2-fold supercell of the copper Σ9(221) boundary with sulfur replacing the host atom at the spacious site
functional: DFT (r2SCAN)
grain boundary segregation energy per defect: -0.627 eV
grain-boundary energy γ_GB: 0.605 J/m²
excess free volume: 0.597 Å

Σ13(510) grain boundary in molybdenum with sulfur segregated to interstitial site 1
functional: PET-MAD (a learned potential, grain ang: 18, relaxed ang: 14)
grain boundary segregation energy per defect: -2.85 eV
grain-boundary energy γ_GB: -0.133 J/m²
excess free volume: 0.466 Å

Σ9(221) boundary in copper with oxygen atoms in interstices 1 and 2 and a third replacing the host atom at the tightly packed site
functional: PET-MAD (a learned potential, grain ang: 16, relaxed ang: 12)
grain boundary segregation energy per defect: -0.76 eV
grain-boundary energy γ_GB: -1.04 J/m²
excess free volume: 1.51 Å

(10-14) grain boundary in Ru, second form, with C in hole 2 and C in hole 3 and C for its tight atom
functional: r²SCAN (on a learned potential's structure, mesh ang: 32)
grain boundary segregation energy per defect: -0.937 eV
grain-boundary energy γ_GB: 0.324 J/m²

Σ11(332) molybdenum grain boundary containing an interstitial carbon impurity at site 1
functional: PET-MAD (a learned potential)
grain boundary segregation energy per defect: -1.78 eV
grain-boundary energy γ_GB: 0.564 J/m²
excess free volume: 0.347 Å

Σ5(310) Cu GB with C_i at site 1
functional: PET-MAD (a learned potential)
grain boundary segregation energy per defect: -0.598 eV
excess free volume: 0.434 Å